Calculated properties

r²SCAN predicts that ordered Hf0.5Ti0.5Au (space group P4mm) ((001) plane strained biaxially by -2.25%, remaining dimensions unchanged) has an avg. NN distance rNN of 2.749 Å, a shortest Au–neighbor distance in the first coordination shell of 2.704 Å and a first-shell Au bond distance (max.) of 3.338 Å.

r²SCAN predicts that LaMoO6Ra2 (space group Fm-3m) ((001) plane strained biaxially by -1.5%, remaining dimensions unchanged) has an avg. NN distance rNN of 2.207 Å, a shortest O–neighbor distance in the first coordination shell of 1.947 Å and a first-shell O bond distance (max.) of 1.968 Å.

r²SCAN predicts that AgAu2Y (space group P4/mmm) (using the YRhAu2 cell parameters) has an avg. NN distance rNN of 2.882 Å and a mean Ag-site bond distance (CN = 12) of 2.950 Å.

r²SCAN predicts that CN4Zr5 (space group P-6m2) (using the Nb5CN4 cell parameters) has an avg. NN distance rNN of 2.225 Å and a mean Zr-site bond distance (CN = 6) of 2.237 Å.

HSE06 gives S3Sb2 (space group P2_1/m) (using the Sb2Se3 cell parameters) an avg. NN distance rNN of 2.513 Å and a mean radius of the first coordination shell around the sulfur site of 2.808 Å.

r²SCAN predicts that BaCaO4Sr2 (space group Cmmm) ((001) plane strained biaxially by -2.4%, remaining dimensions unchanged) has an avg. NN distance rNN of 2.477 Å, a shortest Ba–neighbor distance in the first coordination shell of 2.637 Å and a first-shell Ba bond distance (max.) of 2.657 Å.

r²SCAN gives LuO6SbTi (space group P312) (using the LuHfSbO6 cell parameters) an avg. NN distance rNN of 2.038 Å and a mean Ti-site bond distance (CN = 6) of 2.002 Å.

r²SCAN predicts that MoS4Sn (space group I-4) (using the HfSnS4 cell parameters) has an avg. NN distance rNN of 2.278 Å and a mean Mo-site bond distance (CN = 4) of 2.207 Å.

r²SCAN gives BaP3 (space group C2/m) ((100) plane strained biaxially by +3%, remaining dimensions unchanged) an avg. NN distance rNN of 2.477 Å, a shortest P–neighbor distance in the first coordination shell of 2.195 Å and a first-shell P bond distance (max.) of 2.253 Å.

HSE06 gives AgYSSe (space group R3m) (on the lattice of NaYSSe) an avg. NN distance rNN of 2.835 Å and a mean Ag-site bond distance (CN = 6) of 2.963 Å.

HSE06 gives SrS3 (space group Aea2) (on the lattice of BaS3) an avg. NN distance rNN of 2.317 Å and a mean Sr-site bond distance (CN = 9) of 3.314 Å.

r²SCAN gives AgBiS (space group Pnma) (using the AgSbS cell parameters) an avg. NN distance rNN of 2.510 Å and a mean Bi-site bond distance (CN = 4) of 2.913 Å.